First-principles data

- abstraction reaction Hf(CH3O)4 + CH3 → Hf(CH3O)3(HCHO) + CH4 in the gas phase: transition-state theory with Eckart tunneling on ωB97M-V//ωB97X-D3(BJ) (remark: not checked against measurements) log10 k at 100 °C (high-pressure limit, k in cm³ molecule⁻¹ s⁻¹) -18.0, log10 k at 200 °C (high-pressure limit, k in cm³ molecule⁻¹ s⁻¹) -17.0, log10 k at 300 °C (high-pressure limit, k in cm³ molecule⁻¹ s⁻¹) -16.2, log10 k at 400 °C (high-pressure limit, k in cm³ molecule⁻¹ s⁻¹) -15.6
- insertion reaction SiH3N(CH3)2 + SiHCl → CH3N(CH3)SiH2SiH2Cl in the gas phase: transition-state theory with Eckart tunneling on ωB97M-V//ωB97X-D3(BJ) (remark: this method missed its lab check on rates; overstated, as the saddle lies below the reactants; may be far slower at low pressure) log10 k at 100 °C (high-pressure limit, k in cm³ molecule⁻¹ s⁻¹) -12.2, log10 k at 200 °C (high-pressure limit, k in cm³ molecule⁻¹ s⁻¹) -12.8, log10 k at 300 °C (high-pressure limit, k in cm³ molecule⁻¹ s⁻¹) -13.2, log10 k at 400 °C (high-pressure limit, k in cm³ molecule⁻¹ s⁻¹) -13.4